Q: What does r²SCAN give for carbon on the oxygen site (site 3 of 4) in NbO5V (space group Pnma, #62) (1 in 20)?
A: The substitution energy is 7.75 eV.